DFT results

DFT-PBEsol gives Ge2SnS3 (Pmmn) a volume of 21.1 Å³ per atom.

Experiment gives unstrained Ni (Fm-3m) a band gap of 0 eV (a metal, no gap). DFT-r2SCAN gives hcp Ni (P63/mmc) (+3% uniaxial strain along [0001], other dimensions held) a calculated band gap of 0.00 eV.